Simulation summary

| Formula | System | Method | Remark | Result |
|---|---|---|---|---|
| a-HfO2 with an OH site density of 6.7 sites/nm² | reaction O-H* + Hf(NMe2)4 → O-Hf(NMe2)3* + HNMe2 (Hf(NMe2)4 = tetrakis(dimethylamido)hafnium) at a full inhibitor layer of dichlorodimethylsilane (bound by SiMe2Cl2 + H* → SiC2H6Cl* + HCl; 3.3 per nm²), less one molecule per cell,, 1.19 nm² cell | r2SCAN+rVV10 | not checked against measurements; one patch of a glass that a learned potential made | reaction energy with the products still adsorbed, referenced to the separated reactants -1.25 eV; reaction energy including product desorption, relative to the separated reactants -1.03 eV |
| Si(100)(2×1) saturated with one NH2/H pair per dimer (all NH2 on one side of the row) | reaction Si-H* + Ru(tmm)(CO)3 → Si-Ru(CO)3(tmm·H)* (Ru(tmm)(CO)3 = tricarbonyl(trimethylenemethane)ruthenium) at a full inhibitor layer of butanethiol (bound by BuSH + NH2* → C4H9S* + NH3; 3.4 per nm²), 1.18 nm² cell | r2SCAN+rVV10 | not checked against measurements | reaction energy with the products still adsorbed, referenced to the separated reactants 0.33 eV |
| non-crystalline RuO2 skin on Ru(0001) carrying 3.8 OH groups per nm² (native oxide of ruthenium, modelled) | reaction Ru(tmm)(CO)3 → Ru(tmm)(CO)2* + CO (Ru(tmm)(CO)3 = tricarbonyl(trimethylenemethane)ruthenium) at a full inhibitor layer of acetylacetone (enol) (bound by Hacac + OH* → C5H7O2* + H2O; 2.5 per nm²), less one molecule per cell,, 1.57 nm² cell | r2SCAN+rVV10 | not checked against measurements; one patch of a glass that a learned potential made; other bonds change too | reaction energy including product desorption, relative to the separated reactants 0.22 eV |
| amorphous SiO2 with 4.1 OH per nm² | reaction CCTBA → Co2(CO)5(C6H10)* + CO (CCTBA = dicobalt hexacarbonyl tert-butylacetylene) at a full inhibitor layer of (dimethylamino)trimethylsilane (bound by SiMe3(NMe2) + H* → SiC3H9* + C2H7N; 2.8 per nm²), less one molecule per cell,, 1.45 nm² cell | rev-vdW-DF2//r2SCAN+rVV10 | not checked against measurements; one patch of a glass that a learned potential made; the slab has a lower form | reaction energy with the products still adsorbed, referenced to the separated reactants 0.72 eV; reaction energy including product desorption, relative to the separated reactants 0.84 eV |
| amorphous WO3 with an OH density of 4.1 nm⁻², as a model of native W oxide | reaction C4H10O3P* + H* → C4H10 + HO3P* at a full inhibitor layer of butylphosphonic acid (bound by BuPO3H2 + OH* → PC4H10O3* + H2O; 1.4 per nm²), 1.46 nm² cell | ωB97M-V//r2SCAN+rVV10 | r2SCAN+rVV10 missed its lab check on layers' densities and losses; one patch of a glass that a learned potential made; other bonds change too | energy of reaction to the adsorbed products 0.75 eV; reaction energy after desorption of the gaseous product 1.19 eV; E_des of the gaseous product 0.43 eV |
| TiN(111):F (one F in each N site of the next layer to grow) | reaction F* + Hf(NMe2)4 → NMe2* + HfF(NMe2)3 (Hf(NMe2)4 = tetrakis(dimethylamido)hafnium), 0.93 nm² cell | r2SCAN+rVV10 | not checked against measurements; the product isn't quite the equation's | reaction energy including product desorption, relative to the separated reactants 0.45 eV |
| bare copper(111) | reaction [C2H4S2]H* + Ru(EtCp)2 → [C2H4S2]Ru(EtCp)* + EtCpH (Ru(EtCp)2 = bis(ethylcyclopentadienyl)ruthenium) at a full inhibitor layer of 1,2-ethanedithiol (bound by ethanedithiol → C2H5S2* + ½ H2; 6.1 per nm²), less one molecule per cell,, 1.48 nm² cell | rev-vdW-DF2//r2SCAN+rVV10 | not checked against measurements; the reference layer relaxed to a lower form | reaction energy with the products still adsorbed, referenced to the separated reactants -0.42 eV; reaction energy including product desorption, relative to the separated reactants 1.58 eV |
| bare tungsten(110) | reaction Hf(NMe2)4 → Hf(NMe2)3* + NMe2* (Hf(NMe2)4 = tetrakis(dimethylamido)hafnium) at a full inhibitor layer of acetone (bound by acetone → C3H5O* + ½ H2; 4.7 per nm²), less one molecule per cell,, 1.48 nm² cell | r2SCAN+rVV10 | not checked against measurements | reaction energy with the products still adsorbed, referenced to the separated reactants -0.47 eV |
| bare ruthenium(0001) | reaction Ru(tmm)(CO)3 → C7H5O3Ru* + H* (by C-H scission; Ru(tmm)(CO)3 = tricarbonyl(trimethylenemethane)ruthenium) at a full inhibitor layer of butylamine (bound by BuNH2 → C4H10N* + ½ H2; 2.5 per nm²), 1.57 nm² cell | rev-vdW-DF2//r2SCAN+rVV10 | not checked against measurements; the inhibitors move aside, over an unknown barrier | reaction energy with the products still adsorbed, referenced to the separated reactants -0.39 eV |
| bare C54-TiSi2(001) | reaction C2H5O* → C2H4 + OH* at a full inhibitor layer of ethanol (bound by EtOH → C2H5O* + H*; 5.1 per nm²), 1.57 nm² cell | RPBE//r2SCAN+rVV10 | r2SCAN+rVV10 missed its lab check on layers' densities and losses; the slab has a lower form | energy of reaction to the adsorbed products 1.14 eV; reaction energy after desorption of the gaseous product 0.72 eV; E_des of the gaseous product -0.42 eV |
| amorphous Si3N4 with 4.3 NH2 and 4.3 NH per nm², carrying the product of CoCp(CO)2 → Co(C5H5)(CO)* + CO | reaction Co(C5H5)(CO)* + H2 → CoH(CO)* + CpH, 1.16 nm² cell | rev-vdW-DF2//r2SCAN+rVV10 | not checked against measurements; its edge-sharing tetrahedra may be unusually reactive; one patch of a glass that a learned potential made; the precursor's own reaction is doubtful; the reference surface relaxed to a lower form; the slab has a lower form | reaction energy with the products still adsorbed, referenced to the separated reactants 1.53 eV; reaction energy including product desorption, relative to the separated reactants 2.07 eV; reaction energy including product desorption, relative to the separated reactants, with the surface annealed 1.17 eV; E_des of the gaseous product 0.54 eV |
| Si0.5Ge0.5(100) whose mixed Si-Ge dimers bear OH on Si and H on Ge, on alternating sides of the row | reaction O-H* + Ru(EtCp)2 → O-Ru(EtCp)* + EtCpH (Ru(EtCp)2 = bis(ethylcyclopentadienyl)ruthenium), 1.22 nm² cell | optB88-vdW//r2SCAN+rVV10 | not checked against measurements; one random arrangement of the alloy | reaction energy with the products still adsorbed, referenced to the separated reactants 0.00 eV; reaction energy including product desorption, relative to the separated reactants 1.74 eV; reaction energy including product desorption, relative to the separated reactants, with the surface annealed 1.17 eV; E_des of the gaseous product 1.74 eV |